DFT results

* RhAl (rhodium aluminide) in Pm-3m, Ni impurity, chemical-potential range limited by precipitation of the pure elements or by vacancies forming spontaneously, without other compounds as competing phases: r²SCAN (remark: this method missed its lab check; this route is in doubt) equilibrium activation energy for diffusion by the Rh vacancy mechanism, relative to its most stable site (Rh-rich limit) 6.66 eV, Al-rich equilibrium activation enthalpy of diffusion via V_Rh, with its most stable site as the zero of energy 3.45 eV